First-principles data

MgBePbSiAs4 (space group C2, No. 5) | r²SCAN | formation energy: -0.23 eV per atom
Hf2TaCo9 (space group R-3m, No. 166), under biaxial strain of +2.25% in the (0001) plane | PET-OMAD-S (machine-learned potential) | volume: 12.5 Å³ per atom
TlAgCdS2 (space group P2/c, No. 13) | evGW@r2SCAN | calculated band gap: 1.79 eV
SnBrI (space group Pnma, No. 62) | optB88-vdW | hole mass (harmonic mean over directions): 0.576 m_e
MoAlO2 (space group R-3m, No. 166), under an applied pressure of 4 GPa | rSCAN | density of states within about 0.2 eV of the Fermi level: 0.252 states/eV per atom | mean Fermi velocity: 6.759 10⁵ m/s
Pb2FeMoO6 (space group P4/mmm) | TASK | density of states within about 0.2 eV of the Fermi level: 0.322 states/eV per atom | spin polarisation near the Fermi level: 14.37 % | largest spin moment on one atom: 4.162 μB
Ta6W5Nb (space group Immm, No. 71), under biaxial strain of -1.5% in the (001) plane | HSE06 (remark: doubtful) | energy relative to the unstrained cell: 7.886 meV/atom
CdAl2GeO6 (space group P-3m1, No. 164), at the lattice parameters of ZnAl2GeO6 | rev-vdW-DF2 | reflectance at 589 nm: 10.51 % | refractive index at 589 nm: 1.958 | extinction coefficient at 589 nm: 0.047 | refractive index at 193 nm: 2.192 | extinction coefficient at 193 nm: 0.518
ScNiCuAl (space group P-3m1) | SevenNet-0 (machine-learned potential) | volume: 15.0 Å³ per atom
C12H12S4 (space group P2_1/c, No. 14), under an applied pressure of 1 GPa | r2SCAN+D4 | hole mass (harmonic mean over directions): 0.766 m_e
NaKSe (space group Cmme, No. 67), at the lattice parameters of NaAgSe | WC | density of states within about 0.2 eV of the Fermi level: 0.168 states/eV per atom
BeAg2SnSe4 (space group I-4, No. 82) | r2SCAN-L | calculated smallest direct gap: 0.728 eV